PET-OMat-S (machine-learned potential) predicts that cementite-type Cr3C has a heat of formation of -0.1 eV/atom.
hybrid DFT (HSE06) predicts that Au2HfSe3 (space group C2/m) has a heat of formation of -0.7 eV/atom.